Ga-doped m-Hf0.75Zr0.25O2 (P21/c), 6.25 cat% Ga, with 1.56% compensating O vacancies, stress-free, Hf23Zr7Ga2O63 SQS supercell, one configuration by LDA => average low-frequency dielectric constant at constant strain 17.9, minimum principal static dielectric constant (clamped, constant strain) 15.0, intermediate principal static dielectric constant (strain-clamped) 18.6, highest principal static k value at fixed strain 20.1
As-substituted 4H-SiC (P63mc, 2.08% of Si atoms replaced, dopant density 1.0×10²¹ cm⁻³), uncharged dopants in a regular array, each on a quasi-cubic site next to 4 carbon atoms, r2SCAN lattice as before doping, 3m symmetry at the dopant, SOC ignored by TASK on r2SCAN geometries (remark: not checked against measurements; another form is close in energy, and other methods may prefer it) => rigid-band Fermi level above the CBM of the pristine host at the same electron density 0.380 eV, density of states at the Fermi energy for a rigid-band model of the pristine host with equal electron density 6.1e+21 per eV per cm³